Simulation summary

## w-AlN, sulfur-sulfur pair (S_N–S_N), charge -1, spin 1/2, about Cs symmetry, nucleus: Al with 4 N at 1.86 to 1.89 Å, 4.96 Å from the atom with the most spin, mean of 2 alike
PBEsol on HSE06 geometries results
quadrupole coupling eQVzz/h of ²⁷Al: -1.49 MHz
net spin on the atom (in its Voronoi cell): 0.010 electrons

## sapphire (Al2O3), vacancy-carbon pair (V_Al–C_Al), charge +2, spin 2, about C1 symmetry, nucleus: Al with 6 O at 1.83 to 2.01 Å, 1.86 Å from the atom with the most spin
DD-PBE0 on HSE06 geometries results
remark: the ground state is unsure
quadrupole coupling eQVzz/h of ²⁷Al: -2.96 MHz
net spin on the atom (in its Voronoi cell): -0.009 electrons